First-principles data

| formula | symmetry | system | theory | remark | IP [eV] |
|---|---|---|---|---|---|
| CsSrF3 | Pm-3m | (100) surface, ending in CsF over SrF2, from the bulk band edges | r2SCAN | - | 7.29 |
| Cu2MgSnTe4 | I-4 | (103) surface, ending in Cu over Te and Mg, from the bulk band edges | HSE06 | - | 5.51 |
| SrBr2·H2O (101) surface | Pnma, orthorhombic | H-terminated, with Br, O and H beneath, from the bulk band edges | HSE06 | - | 6.57 |
| NaY(BH4)4 | C2221 | (110) surface, ending in Na over 3 H, from the bulk band edges | r2SCAN | - | 8.10 |
| Ba2SrWO6 (01-12) surface | R-3, rhombohedral | O-terminated, with 2 Ba beneath, from the bulk band edges | r2SCAN | - | 4.40 |
| Sr6ZrO8 (210) surface | Fm-3m, cubic | terminated by ZrO2 (out of Sr2ZrO2), with O beneath, from the bulk band edges | r2SCAN | - | 5.03 |
| CuFe2InSe4 | I-42m | (001) surface, ending in half a plane of Fe over 2 Se, from the bulk band edges | HSE06 | - | 6.64 |
| Cu3TeS3Cl | R3m | (11-20) surface, ending in CuTeSCl over Cu, from the bulk band edges | r2SCAN | - | 5.55 |
| KNaNdNbO5 (001) surface | P4/nmm, tetragonal | terminated by a half layer of K, with O beneath, from the bulk band edges | r2SCAN | 4f levels left out | 4.33 |
| copper(II) hexafluorozirconate (111) surface | P-1, triclinic | F-terminated, with 2 F beneath, from the bulk band edges | r2SCAN | - | 7.27 |
| Ba2SrCaSe4 | P2/m | (20-1) surface, ending in half a plane of SrCa over Se, from the bulk band edges | HSE06 | - | 4.36 |
| DyCuW2O8 (001) surface | P-1, triclinic | terminated by a half layer of Cu, with O beneath, from the bulk band edges | r2SCAN | 4f levels left out | 6.15 |
| AlPO4-31 | R-3 | (11-20) surface, ending in O over AlPO, from the bulk band edges | HSE06 | - | 9.56 |
| YZnAsO | P4/nmm | (001) surface, ending in half a plane of Zn over As, from the bulk band edges | HSE06 | - | 4.89 |
| ordered Mg0.75Zn0.25O (001) surface | P4/mmm, tetragonal | ZnO-terminated, with MgO beneath, from the bulk band edges | r2SCAN | - | 5.26 |
| potassium hexafluoroarsenate(V) | R-3m, rhombohedral | (10-10) slab, terminated by F (out of 3 F), with 2 F (out of 3 F) and KAs beneath, from the bulk band edges | r2SCAN | - | 10.06 |
| Sc2IrO6 | P42/mnm | (001) surface, ending in Sc over 2 O, from the bulk band edges | r2SCAN | - | 4.27 |
| LiCaUF8 (110) surface | I-4, tetragonal | F-terminated, with Ca beneath, from the bulk band edges | HSE06 | - | 8.93 |
| Cu3VSeS3 (0001) surface | R3m, rhombohedral | V-terminated, with SeS3 beneath, from the bulk band edges | r2SCAN | - | 4.34 |
| Bi6TeO12 | R-3 | (14-50) surface, ending in 2 Bi (out of Bi6TeO4) over 2 O, 2 O, Bi4TeO4 (out of Bi6TeO4) and 2 O, from the bulk band edges | HSE06 | - | 5.63 |
| thallium antimony ditelluride (10-14) surface | R-3m, rhombohedral | Te-terminated, with TlSb beneath, from the bulk band edges | HSE06 | - | 4.42 |
| Ba2SiSe4 (001) surface | P2_1/m, monoclinic | Ba-terminated, with Se beneath, from the bulk band edges | HSE06 | - | 4.67 |
| (NH4)2VOF4 | Pna21 | (100) surface, ending in half a plane of H over NH2 (out of NH2V), O, 2 F (out of HF2), H (out of HF2), V (out of NH2V), H, H, half a plane of H and H, from the bulk band edges | r²SCAN+U+rVV10 | - | 5.18 |
| LiAlSi2O6 (110) surface | C2/c, monoclinic | O-terminated, with AlO beneath, from the bulk band edges | r2SCAN | - | 8.31 |